Simulation summary

Compound	Space group	System	Method	Result
hexagonal SnReS4	P-6m2	1 GPa	rVV10	lattice parameter along the a axis 3.467 angstrom; c-axis lattice parameter 11.76 angstrom; density 5.879 g/cm3; average nearest-neighbor distance ⟨dNN⟩ 2.528 angstrom; average nearest-neighbor distance at the 6-coordinate Sn site 2.600 angstrom
trigonal ZrVN2	P-3m1	(0001)-plane biaxial strain: -4.5%	PBEsol	lattice parameter along the a axis 2.804 angstrom; c-axis lattice parameter 5.671 angstrom; density 7.316 g/cm3; average nearest-neighbor distance ⟨dNN⟩ 2.094 angstrom; minimum distance from V to its nearest neighbors 2.031 angstrom; longest V–neighbour distance in the first coordination sphere 2.031 angstrom